Calculated properties

r²SCAN+rVV10 run on C₂₆H₁₀F₂N₄S₂ (P1̄) finished: G = 8.1 GPa, elastic modulus = 20.5 GPa, ν = 0.26, volumetric mass density = 1.67 g cm⁻³, bulk modulus = 13.7 GPa, universal anisotropic index = 1.6
r²SCAN+rVV10 run on BeCN₂ (Cm) finished: 2p orbital population per C atom (occupied states) = 1.8, C 2p-band center vs. VBM (occupied states) = -6.47 eV, 2p orbital population per N atom (occupied states) = 3.9, N 2p-band center vs. VBM (occupied states) = -4.57 eV
HSE run on Zn₃(VO)₂(PO₄)₄ (Fmm2) finished: calculated band-gap energy = 3.10 eV
r²SCAN run on Cr₈Co (I4/mmm) finished: average net Bader charge per Cr atom = 0.09 e, average net Bader charge per Co atom = -0.73 e
r²SCAN run on KFeVS3 (P21/m) finished: mean local plus induced spin moment per Fe atom = 3.57 Bohr magnetons, mean local plus induced spin moment per V atom = 1.91 Bohr magnetons
r²SCAN run on Mg2CdZn2S5 (I-4m2) finished: bulk modulus = 67 GPa
r²SCAN+U+rVV10 shifted to the HSE06 gap run on Rb2CaMnI6 (R-3) finished: E_onset (direct absorption, α = 1/μm) = 4.31 eV, calculated optical absorption onset relative to Eg = 0.12 eV, E_onset (direct absorption, α = 10/μm) = 4.50 eV, direct absorption coefficient at 589 nm = 0.00 per μm, theoretical maximum power conversion efficiency of a 0.5 μm thick solar cell from direct absorption = 0.0 %
r²SCAN+rVV10 run on NaMgInBr₆ (P3̄1c) finished: electron effective mass m* = 0.61 m₀
r²SCAN+U run on Cs2CeCo2O6 (R-3m) finished: Vzz at the Cs nucleus = 3.71 ×10²¹ V/m², EFG asymmetry (Cs) = 0.00, abs(CQ) for Cs = 0.307 MHz, highest pure quadrupole resonance frequency of cesium = 0.066 MHz, Vzz at the Co nucleus = 9.04 ×10²¹ V/m², EFG asymmetry (Co) = 0.00
r²SCAN run on Y₉Pt₁₃ (C2/m) finished: N(EF) including spin-orbit coupling = 0.37 per eV per atom, cohesive energy Ec including the spin-orbit interaction = 5.89 eV atom⁻¹
r²SCAN+rVV10 run on NbNi2Se3 (P21/m) finished: 3d orbital population per Ni atom (occupied states) = 8.8, centroid of the occupied Ni 3d PDOS (EF = 0) = -1.91 eV, 4d orbital population per Nb atom (occupied states) = 4.2, centroid of the occupied Nb 4d PDOS (EF = 0) = -3.16 eV, 4p orbital population per Se atom (occupied states) = 4.4, centroid of the occupied Se 4p PDOS (EF = 0) = -3.85 eV
r²SCAN run on HfVCo (Amm2) finished: G = 56.3 GPa, elastic modulus = 151 GPa, ν = 0.34, volumetric mass density = 10.8 g cm⁻³, bulk modulus = 160 GPa, universal anisotropic index = 0.24
r²SCAN+U shifted to the HSE06 gap run on NiAlAtO₆ (P4₂nm) finished: long-wavelength limit of the optical refractive index n∞ = 2.52, electronic part of the relative permittivity (εel) = 6.34, real refractive index (589 nm) = 3.15, long-wavelength birefringence = 0.051, Δn at 589 nm = 0.228, E_onset (direct absorption, α = 1/μm) = 1.35 eV
r²SCAN run on Ir2VSi (P4/mmm) finished: V spin moment magnitude (with SOC) = 1.44 Bohr magnetons
r²SCAN run on ScZrAl2 (Pmmm) finished: reflectivity (450 nm) = 48 %, reflectivity (550 nm) = 51 %, reflectivity (633 nm) = 52 %, reflectivity (650 nm) = 52 %
r²SCAN run on Ca₅MgCu₄ (C2/m) finished: ε2^inter(0.5 eV) = 92, ε2^inter(0.75 eV) = 44, ε2^inter(1 eV) = 28, ε2^inter(1.25 eV) = 16, ε2^inter(1.5 eV) = 10, ε2^inter(2 eV) = 5.1
r²SCAN run on La₂MgPdO₆ (R3̄) finished: energy above the convex hull = 7 meV per atom, atomization energy per atom = 5.77 eV atom⁻¹, volumetric mass density = 6.84 g cm⁻³
r²SCAN+U run on Cs₂CeCu₃F₁₂ (R3̄m) finished: 3d orbital population per Cu atom (occupied states) = 9.1, Cu 3d-band center vs. VBM (occupied states) = -2.55 eV, 2p orbital population per F atom (occupied states) = 5.6, F 2p-band center vs. VBM (occupied states) = -2.77 eV
r²SCAN run on Ag₂BeSiO₄ (Pca2₁) finished: average Bader volume of Ag = 16.8 Å3, average Bader volume of Be = 1.4 Å3, average Bader volume of Si = 2.7 Å3, average Bader volume of O = 12.8 Å3
r²SCAN run on InSb(P₂O₇)₂ (Pna2₁) finished: hole effective mass along the a axis = 6.9 m₀, hole effective mass along b = 29 m₀
r²SCAN+U run on Ac₂MgCoO₆ (Fm3̄m) finished: energy above the convex hull = 0.0 meV per atom, volumetric mass density = 8.78 g cm⁻³, E_form (SOC) = -2.877 eV atom⁻¹
r²SCAN+rVV10 run on Zn₂PaBr₈ (C2/m) finished: Br 4p-band center vs. VBM (occupied states) = -3.49 eV
r²SCAN run on BiMg2O4 (Fd-3m) finished: 6s orbital population per Bi atom (occupied states) = 1.4, centroid of the occupied Bi 6s PDOS (EF = 0) = -9.10 eV, 6p orbital population per Bi atom (occupied states) = 1.3, centroid of the occupied Bi 6p PDOS (EF = 0) = -4.79 eV, 2p orbital population per O atom (occupied states) = 5.2, centroid of the occupied O 2p PDOS (EF = 0) = -3.31 eV
r²SCAN run on YWB₄ (Pbam) finished: m*_DOS (electrons) = 1.6 m₀, effective density of states for electrons at room temperature = 5.2e+19 cm⁻³, spacing of the two lowest CBs = 0.06 eV, effective hole mass = 0.38 m₀, hole DOS mass mdh = 1.2 m₀, effective density of states in the valence band at room temperature = 3.3e+19 cm⁻³